Computed values

non-crystalline In–Ga–Zn oxide with [In]:[Ga]:[Zn] = 3:1:1, O atom (neighbours Ga at 1.84 Å (which has 5 O), In at 2.08 Å (6 O), In at 2.14 Å (6 O)), non-defective cell, melt-quench realization 1 | r²SCAN ΔSCF (remark: not checked against measurements; a learned potential made the glass) | O 1s core-level binding energy shift relative to the O average in the defect-free film -0.27 eV